Simulation summary

HSE06 predicts that ZrCr₄Se₈ (space group P3̄m1) has a computed bandgap energy of 0.00 eV.

r2SCAN50 gives SnTl₂SeTe (space group P2₁/m) (at the lattice parameters of K₂SnSeTe) a computed bandgap energy of 2.51 eV.

r2SCAN+D3(BJ) gives ZnPt₂Ge₂ (space group P3̄m1) (under an applied pressure of 2 GPa) a computed bandgap energy of 0.00 eV.

LAK gives ordered Sn₀.₂₅Ge₀.₅Si₀.₂₅Se₂ (space group P4̄) ((100) in-plane biaxial strain of +0.5%) a computed bandgap energy of 2.41 eV.